Simulation summary

Q: What does r2SCAN ΔSCF on r2SCAN+rVV10 geometries give for a C atom (bonded to 3 H and O; C-O 1.48 Å) of intact adsorbed SiPh(OMe)3 on dehydrated amorphous SiO$_{2}$ with strained, exposed Si sites and 1.4 free OH/nm² (coverage 0.69 per nm²) (remark: not checked against measurements; one small patch, and a learned potential made the glass; the surface is metastable, as it has a lower form; at best metastable, as a reacted form is lower)?
A: The core-level C 1s binding-energy shift (relative to C bonded to 3 H and O in gaseous SiPh(OMe)3, 1.42 Å from its heavy neighbour) is 0.81 eV, the initial-state part of the C 1s shift (relative to C bonded to 3 H and O in gaseous SiPh(OMe)3, 1.42 Å from its heavy neighbour) is 1.67 eV and the final-state (screening) part of the C 1s shift (relative to C bonded to 3 H and O in gaseous SiPh(OMe)3, 1.42 Å from its heavy neighbour) is -0.86 eV.

Task: estimate the PBEsol ΔSCF on r2SCAN+rVV10 geometries result for a C atom (in C2H6N; bonded to 3 H and N; C-N 1.45 Å) of reacted ZrCp(NMe2)3 (split into C9H17N2Zr (on Al and N) and C2H6N (on Al)) on clean AlN(10$\bar{1}$0) surface (coverage 0.59 per nm²) (remark: not checked against measurements; other products may be lower).
Answer: C 1s CLS w.r.t. C coordinated to 3 H and 1 N in the free CpZr(NMe2)3 molecule -0.82 eV

Task: estimate the PBEsol ΔSCF on r2SCAN+rVV10 geometries result for a C atom (bonded to O and 2 C; one of 2 alike) of intact adsorbed acetylacetone (enol) on Ru(0001), with a quarter layer of O in hcp hollows (2×2) (coverage 0.99 per nm²) (remark: not checked against measurements).
Answer: core-level C 1s binding-energy shift (relative to C bonded to O and 2 C in gaseous Hacac, C-O 1.25 Å, C-C 1.43 to 1.50 Å, after adding the adsorbate-free surface's work function) -1.69 eV

Task: estimate the PBEsol ΔSCF on r2SCAN geometries result for F on C's site next to Si on C's site in 4H-SiC (P63mc) (4H polytype, charge -1, on the C site with 4 Si at 1.89 Å, atom: C with 4 Si at 1.83 to 1.90 Å, 3.9 Å from the defect) (remark: such values missed their lab check).
Answer: carbon 1s core-electron binding energy minus its value at the same site in the defect-free lattice -0.68 eV and C 1s core-level binding energy shift relative to the average over C sites in the perfect crystal -0.71 eV

Task: estimate the PBEsol ΔSCF on r2SCAN+rVV10 geometries result for a C atom (in C9H24N3Zr; bonded to 2 H, N and C; C-N 1.47 Å, C-C 1.52 Å) of the adsorbed product of the step Zr(NEtMe)4 → Zr(NEtMe)3* + NEtMe* on clean TiN(100) surface (coverage 0.86 per nm²) (remark: not checked against measurements; the product may have lower forms; the hole is probably overscreened in this small cell).
Answer: core-level C 1s binding-energy shift (relative to C bonded to 2 H, N and C in gaseous Zr(NEtMe)4, after adding the adsorbate-free surface's work function) -1.20 eV

Q: What does PBEsol ΔSCF on r2SCAN+rVV10 geometries give for a C atom (in C8H25HfN4; bonded to 3 H and N; C-N 1.48 Å; one of 4 alike) of reacted Hf(NMe2)4 (turned into C8H26HfN4O (with H2O from the slab, on Ge and O)) on dimerized Ge(100) (2×1) fully covered by OH/H pairs, one per dimer, with the OH groups in line along one side of the row (coverage 0.78 per nm²) (remark: not checked against measurements; other products may be lower)?
A: The C 1s core-level shift (CLS) vs. C bonded to 3 H and N in gas-phase TDMAH, averaged over 8 such atoms is -1.07 eV.

Task: estimate the HSE06 ΔSCF on r2SCAN+rVV10 geometries result for a C atom (in C2H5; bonded to 2 H and C, and to Hf of the surface) of the adsorbed product of the step GaEt3 → GaEt2* + Et* on pristine ($\bar{1}$11) facet of m-HfO$_{2}$ (coverage 0.76 per nm²) (remark: not checked against measurements; the product may have lower forms).
Answer: C 1s core-level shift with respect to C bound to 3 H and one C in gas-phase triethylgallium -2.79 eV

Q: What does PBEsol ΔSCF on r2SCAN+rVV10 geometries give for a C atom (in C4H10AlO; bonded to 3 H and C; one of 2 alike) of the adsorbed product of the step AlMe2(OiPr) → AlMe(OiPr)* + Me* on clean W(110) (coverage 0.88 per nm²) (remark: not checked against measurements; the product may have lower forms)?
A: The core-level C 1s binding-energy shift (relative to C bonded to 3 H and C in gaseous AlMe2(OiPr), after adding the adsorbate-free surface's work function) is -0.47 eV.

Q: What does r2SCAN ΔSCF on r2SCAN+rVV10 geometries give for a C atom (in C5CrO5; bonded to O and Cr; one of 5 alike) of the adsorbed product of the step Cr(CO)6 → Cr(CO)5* + CO on (0001)-oriented β-Si$_{3}$N$_{4}$ with surface concentrations of 6.0 × 10¹⁴ NH$_{2}$/cm² and 6.0 × 10¹⁴ NH/cm² (coverage 0.67 per nm²) (remark: not checked against measurements; the product may have lower forms; less sure, as electrons probably drifted into a level that the hole pulls down)?
A: The C 1s core-level shift (CLS) from the C with O and Cr as bonded neighbors in an isolated Cr(CO)$_{6}$ molecule is -2.71 eV and the ΔE$_{FS}$(C 1s) relative to C bonded to O and Cr in gas-phase Cr(CO)$_{6}$ is -1.06 eV.

Q: What does PBEsol ΔSCF on r2SCAN+rVV10 geometries give for a C atom (bonded to H and 2 C; one of 7 alike) of intact adsorbed MgCp2 on α-Al$_{2}$O$_{3}$ (0001) (hydroxylated, bridging OH: 15.3 nm⁻²) (coverage 0.73 per nm²) (remark: not checked against measurements; partly dissociated, with a bond stretched by over 18%)?
A: The C 1s XPS chemical shift vs. C bonded to H, 2 C and Mg in gaseous Cp2Mg is -3.00 eV.

Task: estimate the PBEsol ΔSCF on r2SCAN+rVV10 geometries result for a C atom (in C4H13N2Si; bonded to 3 H and N; one of 4 alike) of the adsorbed product of the step O-H* + SiH(NMe2)3 → O-SiH(NMe2)2* + HNMe2 on hydroxylated wurtzite ZnO(0001) surface with 5.6 OH per nm² in bridge sites (coverage 0.92 per nm²) (remark: not checked against measurements; the slab has an unscreened polarization field; the product may have lower forms).
Answer: C 1s core-level shift relative to C bonded to 3 H and N in gas-phase SiH(NMe2)3 -1.75 eV

Q: What does RPBE ΔSCF on r2SCAN+rVV10 geometries give for a C atom (bonded to 3 H and In) of intact adsorbed InMe3 on clean (100) facet of the cubic polymorph of TaN (distorted structure) (coverage 0.65 per nm²) (remark: not checked against measurements; the thin slab distorts; the surface is metastable, as it has a lower form; the slab is probably too thin, so it may be 0.4 eV off; at best metastable, as a reacted form is lower)?
A: The chemical shift ΔE$_{b}$ of the C 1s core level, vacuum-referenced by adding the adsorbate-free surface's work function, relative to C bound to 3 H and In in an isolated In(CH3)3 molecule is -1.75 eV.